First-principles data

[r²SCAN+U, with HSE06's ε∞] Cu₂NiSiO₅ in No. 12: highest vibration at Γ, with the longitudinal shift = 1017 cm⁻¹, largest principal refractive index = 1.95
[r²SCAN, with HSE06's ε∞] Gd₅Y₃O₁₂ in No. 5: highest vibration at Γ, with the longitudinal shift = 608 cm⁻¹
[r²SCAN+U, with HSE06's ε∞] MgFeGe₂O₆ in No. 15: highest vibration at Γ, with the longitudinal shift = 886 cm⁻¹
[r²SCAN+U, with HSE06's ε∞] monoclinic FeAsO4 in P21/c: highest vibration at Γ, with the longitudinal shift = 989 cm⁻¹, polar coupling factor 1/ε∞ − 1/ε0 = 0.1651
[r²SCAN+U, with HSE06's ε∞] corundum-type V2O3 in R-3c: highest vibration at Γ, with the longitudinal shift = 718 cm⁻¹
[r²SCAN+U, with HSE06's ε∞] BiNiO(AsO₄) in No. 2: highest vibration at Γ, with the longitudinal shift = 886 cm⁻¹
[r²SCAN+U, with HSE06's ε∞] MgMnTi₂O₆ in No. 146: highest vibration at Γ, with the longitudinal shift = 791 cm⁻¹, static birefringence = 1.01
[r²SCAN+U, with HSE06's ε∞] zircon GdVO₄: highest vibration at Γ, with the longitudinal shift = 969 cm⁻¹, static birefringence = 0.739
[r²SCAN, with HSE06's ε∞] Sc₂V₃O₈ in No. 5: highest vibration at Γ, with the longitudinal shift = 818 cm⁻¹
[r²SCAN+U, with HSE06's ε∞] SnVO₄ in No. 109: highest vibration at Γ, with the longitudinal shift = 810 cm⁻¹, largest principal refractive index = 2.36
[r²SCAN+U, with HSE06's ε∞] DyFeO₃ in No. 62: highest vibration at Γ, with the longitudinal shift = 666 cm⁻¹